First-principles data

Q: What does rev-vdW-DF2 give for the band of the rock of CH3 bonded to Si (mixed with the antisymmetric Si-C stretch of CH3 bonded to Si; motion of the slab's own bonds; the 2nd highest in wavenumber of 3 such; 5 modes per cell) at the reacting site after the step O-H* + HfCl4 → O-HfCl3* + HCl on (101) face of α-cristobalite SiO$_{2}$ bearing 2.4 –OSi(CH3)3 and 2.4 –OH groups per square nanometer (1.6 nm² cell) (remark: not checked against measurements; one of several forms of this termination; the product may have lower forms; less sure, as it couples to atoms that were held)?
A: The IR band intensity per simulation cell (electric field along the surface normal) is 36 km/mol.